S/Mo(110) at a coverage of 7.2 atoms/nm², recoil ejection of MoS from the surface, 11.58 eV outward recoil normal to the surface applied to all of MoS including shared ligands, one trajectory, 10 Mo-Mo, 1 Mo-S, 3 S-Mo bonds to the surface, Mo 1.72 Å below the highest atom, A = 0.84 nm², T = 0 K
functional: r2SCAN molecular dynamics
normal translational energy of MoS at t = 13.98 fs: 9.60 eV
normal translational energy of MoS at t = 27.99 fs: 7.26 eV
normal translational energy of MoS at t = 43.03 fs: 5.64 eV
normal translational energy of MoS at t = 60.42 fs: 4.48 eV
normal translational energy of MoS at t = 84.27 fs: 3.22 eV
normal translational energy of MoS at t = 108.74 fs: 2.36 eV